Computed values

ScZrZn6 (P-6m2)
functional: MACE-MPA-0 (machine-learned potential)
bulk elastic modulus: 81 GPa

YLuInO2 (I4mm)
functional: PBEsol
bulk elastic modulus: 60 GPa

CaMgBiH (P4/nmm)
functional: HSE06
bulk elastic modulus: 39 GPa

ZrTiNi (P4/nmm)
functional: HSE06
bulk elastic modulus: 138 GPa

CaPt3P (P4mm)
functional: PBEsol
bulk elastic modulus: 162 GPa

GaAsO3 (R3m)
functional: LDA
bulk elastic modulus: 111 GPa

ordered Hf0.5Ti0.5N (Pmmn)
functional: PET-OMat-S (machine-learned potential)
bulk elastic modulus: 251 GPa

TaNbCu3In3 (P4mm)
functional: PBEsol
bulk elastic modulus: 125 GPa

Rb3ClBr2 (P-3m1)
functional: PBEsol
bulk elastic modulus: 15 GPa

Sc2SbSe (P4/mmm)
functional: r2SCAN
bulk elastic modulus: 76 GPa

Ag3Cd2BiO6 (C2/m)
functional: PBEsol
bulk elastic modulus: 101 GPa

Zr4AgAl3 (I4/mmm)
functional: HSE06
bulk elastic modulus: 107 GPa

ScNbRuFe (F-43m)
functional: HSE06
bulk elastic modulus: 196 GPa

ordered Cs2CaMg0.5Zn0.5As2 (I-42m)
functional: PBEsol
bulk elastic modulus: 22 GPa

NiPtPd8Bi2 (C2/m)
functional: PBEsol
bulk elastic modulus: 175 GPa

ordered CuIn0.5Ga0.5Te2 (I-42m)
functional: LDA
bulk elastic modulus: 56 GPa

HgHCl (P1)
functional: r²SCAN+D3(BJ)
bulk elastic modulus: 8 GPa

CaYAgS3 (C2/m)
functional: SevenNet-l3i5 (machine-learned potential)
bulk elastic modulus: 62 GPa

Zr4RuCu (P4/mmm)
functional: SevenNet-0 (machine-learned potential)
bulk elastic modulus: 108 GPa

TiW2Ru5Al2 (P4/mmm)
functional: PBEsol
bulk elastic modulus: 261 GPa

Zn3PdCu4 (Im-3m)
functional: PBEsol
bulk elastic modulus: 149 GPa

ordered Mg0.25Cd0.75Se0.25Te0.75 (R3m)
functional: GAM
bulk elastic modulus: 31 GPa

FrRuCl6 (R-3)
functional: r2SCAN
remark: not the ground state
bulk elastic modulus: 11 GPa

Ag3Cu2In (P-6m2)
functional: PBEsol
bulk elastic modulus: 111 GPa